Calculated properties

compound; space group; system; theory; E_vac − E_CBM [eV]
HfC; P63/mmc; (0001) surface, 7.0 Å film; WC; 3.3